Simulation summary

Compound  Space group  System  Theory  Remark  Result
H₄N₂V₅  I4/mmm  -  PBE  -  cell volume per atom 7.9 Å3/atom
Cu₇PbSn intermetallic  P4/nmm  -  PBE  -  heat of formation 0.03 eV per atom
Ba₂YFe₃O₈ (barium yttrium iron oxide)  P4/mmm  -  r²SCAN+U  -  heat of formation -2.56 eV per atom
Cl₂H₂O₄S  Cm  -  r²SCAN+rVV10  -  heat of formation -0.86 eV per atom
Ho₃RhAu₂Cd₃ intermetallic  P6̄2m  element: H  r²SCAN  4f levels left out  average H binding energy at interstitial sites 0.24 eV per atom; volume expansion upon H insertion 3.2 %; moles of H atoms taken up per mole of host formula units 2; energy above competing phases after full H insertion 66 meV per atom; unsigned volume change on hydrogen uptake, per atom taken up 3.2 Å3
RbLuO2  R-3m  -  an optimally tuned hybrid (PBE-based, with a spin-orbit correction)  -  calculated direct–fundamental bandgap difference (optimally tuned hybrid functional) 0.12 eV
Ca2ScSbO6  P21/c  -  HSE06  -  calculated smallest valence-to-conduction band separation at the same k-point 5.99 eV
LiMn₈Ge₃ (lithium manganese germanide)  Imm2  -  r²SCAN  -  highest magnetic moment on any atom 3.78 μ_B; magnetization 0.34 T; magnitude of the spin polarisation of the Fermi-level density of states 57 %; E(lowest non-FM order) − E(FM) -166.1 meV per magnetic atom
AgBiCl₂S  Cmcm  -  vdW-DF3-opt2  -  heat of formation -0.74 eV per atom
Ba₂AgNiO₄ (barium silver nickel oxide)  Cmmm  -  r²SCAN  -  magnetic moment per atom 0.00 μB per atom
TaMoO₄ (tantalum molybdenum oxide)  P1̄  -  r²SCANh  -  calculated E_gap 2.36 eV
F₆SiSr  R3̄m  -  G₀W₀@r²SCAN, before the exciton  -  calculated G₀W₀ quasiparticle gap (excitonic effects neglected) 12.81 eV